Formula; Method; Reactant V-O distance to the leaving group [Å]; Total Wiberg-Mayer bond index to the leaving ligand; Relaxed bond stiffness (inverse compliance) of the bond being cleaved [N/m]; Total Bader charge of the departing ligand in the reactant complex [e]; Unrelaxed electronic dissociation energy [kJ mol⁻¹]
gas-phase reaction VO(OiPr)3 → VO(OiPr)2 + OiPr; PBE0-D3(BJ); 1.754; 0.95; 400; -0.49; 390